DFT results

When Sc-site W in SrMgSc2Au4 [R-3m] (sublattice concentration 1/8) is calculated with DFT (r2SCAN), the unit cell dimension a is 4.675 Å, the unit cell dimension c is 27.59 Å, the mean dopant-site bond length (CN = 7) is 2.734 Å and the volume change per atom is -0.626 %.